According to LAK, α-molybdenum diboride in P6/mmm has a N(E) within ~0.2 eV of EF of 0.490 states/eV per atom and an avg. Fermi velocity vF of 6.595 10⁵ m/s.
At the PBEsol level, hexagonal zirconium(III) nitride in P63/mmc shows a N(E) within ~0.2 eV of EF of 0.264 states/eV per atom.
According to MS2, cubic MnZn in Pm-3m has a N(E) within ~0.2 eV of EF of 0.369 states/eV per atom, an avg. Fermi velocity vF of 3.638 10⁵ m/s, a spin polarization near EF of -36.16 % and a largest local spin magnetic moment μ_spin of 2.844 Bohr magnetons. Experiment gives Mn0.50Zn0.50 (alloy, β1, CsCl type, Pm-3m) an ordered moment of 3.4 μB (for Mn, canted, total Mn moment, neutron diffraction).
According to PBE, monoclinic Ti2NbVN4 in C2/m ((001) in-plane biaxial strain of +3.6%) has a N(E) within ~0.2 eV of EF of 0.488 states/eV per atom.
According to WC, hexagonal V3Pb in P63/mmc has a N(E) within ~0.2 eV of EF of 1.369 states/eV per atom.
At the SCAN level, tetragonal Co2Pd in I4/mcm shows a N(E) within ~0.2 eV of EF of 1.161 states/eV per atom, a spin polarization near EF of -78.84 % and a largest local spin magnetic moment μ_spin of 2.084 Bohr magnetons.
According to r2SCAN+rVV10, rhombohedral Au2InSnSb2 in R3m (+1.5% axial strain in the [0001] direction) has a N(E) within ~0.2 eV of EF of 0.439 states/eV per atom.
According to LDA, hexagonal NbWTe4 in P-6m2 has a N(E) within ~0.2 eV of EF of 0.578 states/eV per atom.
According to SCC-DFTB (tight binding), elemental silicon-II has a N(E) within ~0.2 eV of EF of 0.403 states/eV per atom, an avg. Fermi velocity vF of 10.90 10⁵ m/s and a total-energy difference E − E_Pm-3m of 59.01 meV per atom.
According to PBEsol+D3(BJ), cubic aluminium in Fm-3m ((001) in-plane biaxial strain of +2%) has a N(E) within ~0.2 eV of EF of 0.383 states/eV per atom, an avg. Fermi velocity vF of 14.99 10⁵ m/s and a mean biaxial stress (tension positive) of 3.438 GPa.
At the r2SCAN level, tetragonal ordered Ta0.5Nb0.5Ga3 in P4/mmm ((001) in-plane biaxial strain of +1.5%) shows a N(E) within ~0.2 eV of EF of 0.139 states/eV per atom, an E(ε) − E(0) of 6.750 meV per atom and a mean biaxial stress (tension positive) of 4.680 GPa.
At the PBEsol level, hexagonal TiNbN2 in P-6m2 shows a N(E) within ~0.2 eV of EF of 0.454 states/eV per atom and an avg. Fermi velocity vF of 3.761 10⁵ m/s.
According to MS2, hexagonal HfAl in P-6m2 (-1% axial strain in the [1-100] direction) has a N(E) within ~0.2 eV of EF of 1.056 states/eV per atom and an avg. Fermi velocity vF of 3.793 10⁵ m/s.
According to PBE, tetragonal HfWCN in P4/mmm has a N(E) within ~0.2 eV of EF of 0.416 states/eV per atom and an avg. Fermi velocity vF of 7.055 10⁵ m/s.
At the LDA level, TiAl3O6 in R3 (+1.5% biaxial strain in the (0001) plane) shows a N(E) within ~0.2 eV of EF of 0.555 states/eV per atom, a spin polarization near EF of 100 % and a largest local spin magnetic moment μ_spin of 1.005 Bohr magnetons.
At the rSCAN level, orthorhombic CoCu3 in Cmmm (+3% axial strain in the [100] direction) shows a N(E) within ~0.2 eV of EF of 0.445 states/eV per atom, an avg. Fermi velocity vF of 5.004 10⁵ m/s, a spin polarization near EF of -39.58 % and a largest local spin magnetic moment μ_spin of 1.890 Bohr magnetons.
According to PBE, PtSi in P63/mmc has a N(E) within ~0.2 eV of EF of 0.372 states/eV per atom, an avg. Fermi velocity vF of 8.535 10⁵ m/s, a modulus of rigidity (Hill average) of 54.11 GPa, a polycrystalline Young's modulus (Hill) of 147.6 GPa, a total-energy difference E − E_Pnma of 93.44 meV per atom and a ν (Hill average) of 0.364.
According to PBE, orthorhombic AuAg2Sn2 in Aea2 has a N(E) within ~0.2 eV of EF of 0.292 states/eV per atom.
At the PBE level, orthorhombic TaTi3Si4 in Pmm2 (lattice parameters set to ZrTi3Si4 values) shows a N(E) within ~0.2 eV of EF of 0.633 states/eV per atom.
At the r2SCAN+rVV10 level, monoclinic PtPd2NiSi4 in Pm shows a N(E) within ~0.2 eV of EF of 0.271 states/eV per atom.
At the LAK level, orthorhombic RuFe in Cmmm shows a N(E) within ~0.2 eV of EF of 0.567 states/eV per atom, an avg. Fermi velocity vF of 5.076 10⁵ m/s, a spin polarization near EF of 18.59 % and a largest local spin magnetic moment μ_spin of 3.160 Bohr magnetons.
According to PBE, Nb3Sn in Pm-3m (+3.6% shear strain between [001] and [110]) has a N(E) within ~0.2 eV of EF of 1.028 states/eV per atom, an E(ε) − E(0) of 5.305 meV per atom and a shear component of the stress tensor of 2.518 GPa.
At the WC level, hexagonal dinickel germanide in P63/mmc shows a N(E) within ~0.2 eV of EF of 0.611 states/eV per atom.
At the PBEsol level, trigonal ordered Sn0.125Ge0.25Si0.625 in P3m1 (P = 4 GPa) shows a N(E) within ~0.2 eV of EF of 0.130 states/eV per atom.